DFT results

BiPO4 (space group Cmcm) | SevenNet-0 (machine-learned potential) | energy of formation: -2.00 eV/atom; vs measured: BiPO4 (monoclinic, P21/c): formation enthalpy -1173 kJ/mol
β-SrSi2 (space group I41/amd), (110) surface, 14.0 Å film | r2SCAN meta-GGA | mean distance to the nearest neighbour: 2.605 Å | distance between the film's outermost nuclei: 12.69 Å | shortest distance between two atoms: 2.297 Å
AgCuSn (space group No. 139) | DFT (PBEsol) | density of states within about 0.4 eV of the Fermi level: 0.333 states/eV per atom
Zn<sub>2</sub>SeTe(11-20) slab (space group No. 156), 8.3 Å thick | DFT-LDA | ionization energy: 5.72 eV
Mo2Fe (space group Fmmm), (001) surface, 6.4 Å film | PET-OMat-S (machine-learned potential) | surface energy: 2.97 J/m2
quartz (SiO<sub>2</sub>) (space group No. 152), (0001) face, 12.9 Å thick | DFT (PBE) | electron affinity: 4.69 eV; vs measured: SiO2 (amorphous): electron affinity 0.9 eV (300 K, approximate)
Ti3NbCN3 (space group R3m), neutral Ti-on-Nb antisite, 32-atom cell, from the pure elements | PET-OMAD-S (machine-learned potential) | defect formation energy: -1.11 eV
LiSbTe<sub>2</sub>(100) slab (space group No. 113), 14.6 Å thick | HSE06 hybrid DFT | calculated band gap: 0.84 eV
NaI (space group No. 139), Hg atom occupying a Na lattice site, 1-in-16 doping, with -1.2% equibiaxial strain parallel to (001) | WC | substitution energy: 2.83 eV
In2SeS (space group C2/m), sheet, 2 layers | DFT-LDA | electron affinity: 4.33 eV
GaInN<sub>2</sub>(10-10) slab (space group No. 166), 4.5 Å thick | DFT (PBEsol) | surface energy: 1.62 J/m2
CdCl<sub>2</sub> (space group No. 166), sheet, 3 layers thick | PBE+D3(BJ) | ionization energy: 7.96 eV